DFT results

crystal, case, functional, remark, result
"fragmentation of surface-bound SiI3N(C(CH3)(NCH3))(CH3) into SiI3 and N,N'-dimethylacetamidinate (Me-amd) adsorbates on IrSi(011) with silicon termination (lattice constants b < a < c)", "Me-amd: N,N'-dimethylacetamidinate", optB88-vdW//rev-vdW-DF2, "not checked against measurements; a lower, chelated state may have been missed", ΔE_r (each adsorbed species calculated separately) -1.81 eV
pristine ruthenium (0001) substrate, "Cl atom (in Cl2Si; bonded to Si) of reacted Si2Cl6 (split into ClSi (on Ru), 3 × Cl (on Ru) and Cl2Si (on Ru)), areal coverage of 0.99 per square nanometer", RPBE ΔSCF on r2SCAN+rVV10 geometries, "its lab check passed, but had no case like this; other products may be lower", BE(Cl 2p3/2) relative to the Fermi edge with single-line experimental calibration 199.05 eV
Nb on Hf's site beside a vacancy of S in free-standing monolayer 1T-HfS2, -, rev-vdW-DF2, depends on the cell's size; not checked against measurements, "formation energy when neutral (from bcc Nb, hcp Hf and α-S) 5.16 eV"
am-Ga2O3, "O atom (bonded to 3 Ga; 3.87 Å from the defect) at interstitial H (charge +1; as a hydroxyl; nearest metals Ga at 2.5 Å, Ga at 2.6 Å, Ga at 2.6 Å, Ga at 3.2 Å and Ga at 3.3 Å)", LAK on r2SCAN geometries, such values missed their lab check; a learned potential made the glass, ¹⁷O quadrupole coupling constant (C_Q) 4.14 MHz
am-InGaZnO4, "O atom (neighbours Ga at 1.82 Å (which has 4 O), Ga at 1.84 Å (5 O), Zn at 2.10 Å (4 O)), undefected host, quenched structure no. 2, broadening width 1 eV, energies corrected to reproduce the experimental peak in ZnO", LAK with a full core hole on r2SCAN geometries, such values missed their lab check; a learned potential made the glass, O K-edge absorption threshold (taken at a cross-section of 0.25 Mb) 532.45 eV; centre of gravity of the oxygen K-edge X-ray absorption spectrum over 528–548 eV 538.42 eV; 1st peak energy in O K-XANES (of 3 peaks) 534.6 eV; energy position of oxygen K-edge XANES peak 2 of 3 538.1 eV; O K-edge XANES peak position (peak 3 of 3) 542.0 eV
H3PO4-mediated Ga–N bond scission in the GaN model cluster Ga(OH)2(H2O)-NH2 in water, "1 M etchant, 3 more waters treated explicitly, bond from the metal to the incoming group forms first", r2SCAN-D4/SMD//B3LYP-D4, this method missed its lab check; includes the metal's uptake of water; the metal may hold too few waters, "ΔG of the reactant complex vs. separated reactants (25 °C) -8.8 kJ mol⁻¹; G_rel of the 1st TS (Ga–O formation with 2-fold H transfer, 25 °C, separated reactants as reference) 2.1 kJ mol⁻¹; relative Gibbs energy ΔG of the intermediate (bond uncleaved, incoming non-water group bound to the metal, 25 °C, separated reactants as zero) -32.9 kJ mol⁻¹; Gibbs free energy of TS2 (Ga–N bond cleavage) relative to the separated reactants at 25 °C 19.0 kJ mol⁻¹; ΔG of the product complex vs. separated reactants (25 °C) -40.6 kJ mol⁻¹"
CuAu-I GaAlAs2, "Gd substituting for Al, ordered alloy", DD-RSH-CAM, -, sole stable charge state 0.00 e
a-SiO2 with an OH site density of 4.1 sites/nm², "reaction O-H* + Ru(dmbd)(CO)3 → O-Ru(CO)3(dmbd·H)* (Ru(dmbd)(CO)3 = tricarbonyl(2,3-dimethylbutadiene)ruthenium) at a full inhibitor layer of bis(dimethylamino)dimethylsilane (bound by SiMe2(NMe2)2 + H* → SiC4H12N* + C2H7N; 2.1 per nm²), 1.45 nm² slab cell, gas phase at 10 Pa", transition-state theory on HSE06-D3(BJ)//r2SCAN+rVV10, "not checked against measurements; one patch of a glass that a learned potential made; the product can fall back, so it assumes a further step that takes 1 s; the slab has a lower form; with estimated vibrations", "log10 of the site-normalized net reaction rate in s⁻¹ at 150 °C, with competing channels neglected -29.7; log10 of the site-normalized net reaction rate in s⁻¹ at 250 °C, with competing channels neglected -24.8; log10 of the site-normalized net reaction rate in s⁻¹ at 350 °C, with competing channels neglected -22.8"